rhombohedral SnMo3Se8 (R-3) was studied in r2SCAN meta-GGA, where its ρ_calc equals 6.572 g cm⁻³, its mean nearest-neighbour (NN) spacing equals 2.584 Å, its a equals 9.094 Å, its c-axis lattice parameter equals 10.99 Å and its average distance from the Sn site to its 6 nearest neighbors equals 2.871 Å.

rhombohedral Sc2SeS (R3m) was studied in DFT (PBEsol), where its ρ_calc equals 4.483 g cm⁻³, its mean nearest-neighbour (NN) spacing equals 2.646 Å, its a equals 3.621 Å, its c-axis lattice parameter equals 19.66 Å and its average distance from the Sc site to its 6 nearest neighbors equals 2.656 Å.

Within r2SCAN+rVV10, trigonal Ti2Mo2Se5Te3 (P3m1) is found to have a ρ_calc of 6.306 g cm⁻³, a mean nearest-neighbour (NN) spacing of 2.595 Å, an a of 3.478 Å, a c-axis lattice parameter of 26.78 Å and an average distance from the Ti site to its 6 nearest neighbors of 2.644 Å.

LiRh2Al (Fm-3m) was studied in r2SCAN meta-GGA, where its ρ_calc equals 7.872 g cm⁻³, its mean nearest-neighbour (NN) spacing equals 2.542 Å, its a equals 5.870 Å and its average distance from the Li site to its 8 nearest neighbors equals 2.542 Å.

When CdP2 (tetragonal) is measured, the density is 4.19 g/cm³. Within r2SCAN+rVV10, CdP2 (P-3m1) is found to have a ρ_calc of 4.454 g cm⁻³, a mean nearest-neighbour (NN) spacing of 2.548 Å, an a of 3.190 Å, a c-axis lattice parameter of 7.378 Å and an average distance from the Cd site to its 12 nearest neighbors of 3.382 Å.

Within r2SCAN meta-GGA, rhombohedral Mg2Zn3S3Se2 (R3m) is found to have a ρ_calc of 3.751 g cm⁻³, a mean nearest-neighbour (NN) spacing of 2.396 Å, an a of 3.962 Å, a c-axis lattice parameter of 48.74 Å and an average distance from the Mg site to its 4 nearest neighbors of 2.475 Å.

Within DFT (PBEsol), Ag3Si (C2/m) is found to have a ρ_calc of 9.018 g cm⁻³, a mean nearest-neighbour (NN) spacing of 2.685 Å, an a of 7.291 Å, a lattice parameter b of 8.383 Å, a c-axis lattice parameter of 5.576 Å and an interaxial angle β in the conventional cell of 130.5 deg.

Within HSE06 hybrid DFT, rhombohedral K2FCl (R-3m) is found to have a ρ_calc of 2.191 g cm⁻³, a mean nearest-neighbour (NN) spacing of 2.863 Å, an a of 4.117 Å, a c-axis lattice parameter of 20.55 Å and an average distance from the K site to its 6 nearest neighbors of 2.937 Å.

rhombohedral Hf2TiN2 (R-3m) was studied in r2SCAN meta-GGA, where its ρ_calc equals 11.08 g cm⁻³, its mean nearest-neighbour (NN) spacing equals 2.199 Å, its a equals 3.149 Å, its c-axis lattice parameter equals 22.66 Å and its average distance from the Ti site to its 6 nearest neighbors equals 2.177 Å.

Within r2SCAN meta-GGA, tetragonal SrMgPd2Ga (I-4m2) is found to have a ρ_calc of 6.279 g cm⁻³ and a mean nearest-neighbour (NN) spacing of 2.747 Å.

Within r2SCAN meta-GGA, trigonal MgCd2Zn3Se6 (P3m1) is found to have a ρ_calc of 5.031 g cm⁻³, a mean nearest-neighbour (NN) spacing of 2.512 Å, an a of 4.138 Å, a c-axis lattice parameter of 20.46 Å and an average distance from the Se site to its 4 nearest neighbors of 2.544 Å.

Within DFT (PBEsol), Er2BiTe (R-3m) is found to have a ρ_calc of 9.146 g cm⁻³, a mean nearest-neighbour (NN) spacing of 3.115 Å, an a of 4.413 Å, a c-axis lattice parameter of 21.67 Å and an average distance from the Er site to its 6 nearest neighbors of 3.123 Å.